Calculated properties

Si6GeC2Sn3 (Cm) by r2SCAN (remark: doubtful: the cell and its end members may not have kept one structure) -> energy of mixing from Si2GeSn and Si2CSn in the Cm structure 114.7 meV/atom